Compound & Symmetry & Case & Method & Remark & Surface energy [J/m²] \\
\hline
lithium tantalum niobium oxide (Li$_{2}$TaNbO$_{6}$) & R-3 & (11-20) face, 7.7 Å film & SevenNet-0 (machine-learned potential) & - & 0.97 \\
χ-WCo$_{3}$ (0001) surface & - & 4.0 Å film & GGA-PBE & doubtful: it includes the strain energy of another functional's geometry & 2.88 \\